Computed values

With HSE, we obtain for the (10-10) surface plane of Ga3 Pt1 Sn2 Y3 in P-62m (18.8 Å thick film) a calculated bandgap of 0.00 eV.
Calculations on a neutral vacant selenium site (site 4 of 4) in Pt1 Se1 Te1 in P3m1 (36-atom supercell, elemental reference states) with r2SCAN+SOC (remark: doubtful: it includes the strain energy of another functional's geometry) yield an E_f of 1.68 eV.
With r²SCAN, we obtain for the (001) surface plane of In2 Ir1 O6 in Pnnm (17.4 Å thick film) a vacuum work function of 4.97 eV.
With GGA-PBEsol, we obtain for the (110) surface of ScPtNiSn in F-43m (6.8 Å film) a surface energy of 1.27 J/m^2.
Calculations on nickel substituting for copper (site 2 of 4) in Ca3 Cu4 Sr1 in P3m1 (1/16 substitution) with r²SCAN yield a DOS within ~0.4 eV of EF of 0.586 states/eV per atom.
With PET-OMAD-S (machine-learned potential), we obtain for scandium substituting for tantalum in C4 Si1 Ta1 Ti6 in P-6m2 (1/4 substitution) an energy of substitution of 0.02 eV.
Calculations on a thin (100)-oriented layer of Au1 Y1 (thickness of about 11 Å, with substitution of the outermost Au by Ag) with DFT-LDA yield a vacuum work function of 3.01 eV.
Calculations on Hf substituting for Sr in SrZn4Ge3 in P4/mmm (25% Hf) with BEEF-vdW yield a DOS within ~0.4 eV of EF of 0.262 states/eV per atom.